Ni5Pt2Zn2 (P-1)
functional: DFT-r2SCAN
theoretical band gap with SOC: 0.00 eV

Ag2CuSb (P4/mmm)
functional: DFT-r2SCAN
theoretical band gap with SOC: 0.00 eV

La3Rh3Bi4 (I-43d)
functional: r2SCAN+rVV10
theoretical band gap with SOC: 0.00 eV

Au5Zn5Al (P-1)
functional: DFT-r2SCAN
theoretical band gap with SOC: 0.00 eV

Ca2SnSbO6 (P21/m)
functional: DFT-HSE06
theoretical band gap with SOC: 0.00 eV

MnSn4 (I4/mmm)
functional: DFT-r2SCAN
theoretical band gap with SOC: 0.00 eV

Ba2YGeTe5 (Cmc21)
functional: r2SCAN+rVV10
theoretical band gap with SOC: 0.00 eV

CaPd2Pt (R-3m)
functional: DFT-r2SCAN
theoretical band gap with SOC: 0.00 eV

Zr2Mn2Sn (Cmmm)
functional: DFT-r2SCAN
theoretical band gap with SOC: 0.00 eV

La2Cu3AuSn4 (P-4m2)
functional: DFT-r2SCAN
theoretical band gap with SOC: 0.00 eV

CrMnIrSi (F-43m)
functional: DFT-r2SCAN
theoretical band gap with SOC: 0.00 eV

La4AuBr5 (C2/m)
functional: DFT-HSE06
theoretical band gap with SOC: 0.00 eV